DFT results

DFT (r2SCAN) gives B₄C in Cm, no. 8 a crystal density of 2.54 g cm⁻³, an energy above the convex hull of competing phases of -42 meV/atom and an E_coh of 6.60 eV/atom. In experiments on B12C3 (boron carbide type, R-3m), the density is 2.52 g/cm³. In experiments on B4C (R-3m), the cohesive energy is 3020 kJ/mol.

DFT (r2SCAN) predicts that ZnInGeAs3 in I-42d has a crystal density of 5.41 g cm⁻³, an energy above the convex hull of competing phases of 27 meV/atom and an E_coh of 2.97 eV/atom.

DFT (r2SCAN) gives Zr4Al2S in R-3m a crystal density of 5.16 g cm⁻³, an energy above the convex hull of competing phases of 335 meV/atom, an E_coh of 5.24 eV/atom and a density of states at the Fermi energy of 0.39 per eV per atom.

r²SCAN+rVV10 predicts that ordered Mg₀.₅Cd₀.₅Te in I-42d, no. 122 has a crystal density of 4.79 g cm⁻³, an energy above the convex hull of competing phases of 3 meV/atom and an E_coh of 2.81 eV/atom.

r²SCAN+D4 predicts that ScSbS₃ in P2₁/m, no. 11 has a crystal density of 3.74 g cm⁻³ and an energy above the convex hull of competing phases of 48 meV/atom.

DFT (r2SCAN) gives MnFe2B4 in Immm a crystal density of 6.28 g cm⁻³, an energy above the convex hull of competing phases of 31 meV/atom, an E_coh of 5.61 eV/atom and a density of states at the Fermi energy of 0.26 per eV per atom.

r²SCAN+rVV10 predicts that KCd₂Sb₂ (potassium cadmium antimonide) in I4/mmm, no. 139 has a crystal density of 5.64 g cm⁻³, an energy above the convex hull of competing phases of 44 meV/atom, an E_coh of 2.12 eV/atom and a density of states at the Fermi energy of 0.40 per eV per atom.

DFT (r2SCAN) predicts that Y3CBi in Pm-3m has a crystal density of 6.82 g cm⁻³, an energy above the convex hull of competing phases of 22 meV/atom, an E_coh of 5.14 eV/atom and a density of states at the Fermi energy of 0.58 per eV per atom.

DFT (r2SCAN) predicts that Pt₄Si (platinum silicide) in Cmmm, no. 65 has a crystal density of 17.38 g cm⁻³, an energy above the convex hull of competing phases of 13 meV/atom, an E_coh of 5.95 eV/atom and a density of states at the Fermi energy of 0.45 per eV per atom.

DFT (r2SCAN) gives ZrOsAs (zirconium osmium arsenide) in F-43m, no. 216 a crystal density of 10.29 g cm⁻³, an energy above the convex hull of competing phases of 462 meV/atom, an E_coh of 5.95 eV/atom and a density of states at the Fermi energy of 1.06 per eV per atom.

DFT (r2SCAN) predicts that V2B3 in Cmcm (no spin) has a crystal density of 5.42 g cm⁻³, an E_coh of 6.43 eV/atom and a density of states at the Fermi energy of 0.387 per eV per atom.

DFT (r2SCAN) gives Ti₄Cu₂In₅ intermetallic in P2/m, no. 10 a crystal density of 7.35 g cm⁻³, an energy above the convex hull of competing phases of 41 meV/atom, an E_coh of 3.70 eV/atom and a density of states at the Fermi energy of 0.41 per eV per atom.

r²SCAN+rVV10 predicts that In₅Bi₂Te (indium bismuth telluride) in Cm, no. 8 has a crystal density of 7.99 g cm⁻³, an energy above the convex hull of competing phases of 46 meV/atom, an E_coh of 2.67 eV/atom and a density of states at the Fermi energy of 0.43 per eV per atom.

DFT (r2SCAN) predicts that Tb₂Pt₆Ga intermetallic in C2/m, no. 12 has a crystal density of 15.91 g cm⁻³, an energy above the convex hull of competing phases of -13 meV/atom and a density of states at the Fermi energy of 0.45 per eV per atom.

r²SCAN+rVV10 gives Ga2ZrCl6 in P21/c a crystal density of 3.09 g cm⁻³, an energy above the convex hull of competing phases of 42 meV/atom and an E_coh of 3.77 eV/atom.

r²SCAN+rVV10 predicts that Mg₃PdCu intermetallic in P2₁3, no. 198 has a crystal density of 4.81 g cm⁻³, an energy above the convex hull of competing phases of 88 meV/atom, an E_coh of 3.06 eV/atom and a density of states at the Fermi energy of 0.44 per eV per atom.